{"compound": "VMo2CoP4", "space_group": "No. 164", "method": "DFT-r2SCAN", "stiffness matrix element C11 [GPa]": 292, "stiffness matrix element C12 [GPa]": 86.2, "stiffness matrix element C13 [GPa]": 136, "stiffness matrix element C33 [GPa]": 418, "stiffness matrix element C44 [GPa]": 180, "stiffness matrix element C14 [GPa]": 4.0}
{"compound": "TmNiSn", "space_group": "No. 62", "method": "DFT-r2SCAN", "stiffness matrix element C44 [GPa]": 49.2, "stiffness matrix element C55 [GPa]": 54.1, "stiffness matrix element C66 [GPa]": 52.0}